Computed values

Crystal, Method, Remark, "top of the proposed energy profile, referenced to the adsorbed reactant [eV]"
SiHCl2_ads → SiHCl_ads + Cl_ads on silicon-terminated tetragonal MoSi2(112), optB88-vdW//rev-vdW-DF2, "the same calculation in rev-vdW-DF2 missed its lab check; no saddle, as the path falls straight to the products", 0.34
surface reaction Hf(NH2)F2(ads) → Hf(HF)(NH)F(ads) on HfN(100) with Hf/N termination, rev-vdW-DF2, "this method missed its lab check; no saddle, and the path may rise further", 2.72